DFT (LDA) gives AlPt<sub>2</sub>LaSi (space group P4/nmm) a theoretical band gap E<sub>g</sub> of 0.00 eV.
DFT-PBE predicts that ordered Ba0.5Sr0.5PtP (space group P-3m1, #164) has a volume per atom of 23.7 A^3/atom.
LAK predicts that Ni2SeS (space group R3m) (2 + 2 superlattice) has a theoretical band gap E<sub>g</sub> of 0.00 eV.
DFT-PBEsol gives Zr2NiPtGe2 (space group P-4m2) (4 + 4 superlattice) a ΔH<sub>f</sub> of -0.92 eV atom⁻¹.